First-principles data

CsTiI3 [C2/c] by r2SCAN+U+rVV10 → absolute local spin moment on Ti including SOC 1.66 μB